DFT results

Compound, Space group, Case, Theory, Result
CaO2(001) surface, Immm, 9.1 Å thick film, HSEsol, ionization potential (IP) 4.91 eV
Ag5Cu, Amm2, "(010) surface, 4.2 Å film", HSE06, calculated energy gap 0.00 eV